hexagonal SnPtZr [P-62m] | HSE06 | lowest optical phonon at the zone centre (negative if imaginary) -61.91 cm⁻¹
inverse perovskite InLa3O, at 1.5 GPa | MACE-MPA-0 (machine-learned potential) | lowest optical phonon at the zone centre (negative if imaginary) 65.08 cm⁻¹
tetragonal Ni2RhTi [I4/mmm] | MACE-MPA-0 (machine-learned potential) | lowest optical phonon at the zone centre (negative if imaginary) 132.9 cm⁻¹
orthorhombic Ge2N2O [Cmc21], +3% uniaxial deformation along [010] | PBEsol | lowest optical phonon at the zone centre (negative if imaginary) 136.8 cm⁻¹ | mean electronic relative permittivity 4.159 | long-wavelength refractive index (mean over directions) 2.039; vs experimental value: Ge2N2O (phase not stated): refractive index = 1.8 (film, GeO2 layer nitrided by long ammonia anneal)
orthorhombic AgRbH2I4 [I222] | PBEsol | lowest optical phonon at the zone centre (negative if imaginary) 17.97 cm⁻¹ | mean electronic relative permittivity 4.230 | long-wavelength refractive index (mean over directions) 2.057
Mo2AuC [P63/mmc] | PBEsol | lowest optical phonon at the zone centre (negative if imaginary) 57.82 cm⁻¹ | resistivity from phonons at 300 K (in the basal plane) 37.34 μΩ cm | resistivity from phonons at 300 K (along c) 38.69 μΩ cm | electron-phonon coupling constant λ 0.716 | electrons' mean free path at 300 K 3.192 nm
Hg2Mg2Se3Te [P-4m2], -1.6% biaxial strain in the (100) plane | LDA | lowest optical phonon at the zone centre (negative if imaginary) 13.34 cm⁻¹
rhombohedral Ga3InAs2Sb2 [R3m], under biaxial strain of +3% in the (11-20) plane | PBEsol | lowest optical phonon at the zone centre (negative if imaginary) 32.15 cm⁻¹
Ba2SrIn [P4mm] | HSE06 | lowest optical phonon at the zone centre (negative if imaginary) 33.18 cm⁻¹
rhombohedral magnesium telluride [R-3m] | HSE06+D3(BJ) | lowest optical phonon at the zone centre (negative if imaginary) 64.74 cm⁻¹
kotulskite (palladium monotelluride), under biaxial strain of -0.5% in the (0001) plane | r2SCAN | lowest optical phonon at the zone centre (negative if imaginary) 76.69 cm⁻¹
L12 Pt3Zr | HSE06 | lowest optical phonon at the zone centre (negative if imaginary) 115.8 cm⁻¹